Calculated properties

Zr3TiVAg [I4/mmm, No. 139] | LDA (remark: doubtful: it includes the strain energy of another functional's geometry) | alloy formation enthalpy from the P4/mmm parent compounds Zr3Ti2Ag and Zr3V2Ag: 19.05 meV atom⁻¹